Computed values

Task: estimate the r2SCAN result for ZnNiSi$_{6}$N$_{6}$ (#225).
Answer: conduction-band effective mass 0.69 m_0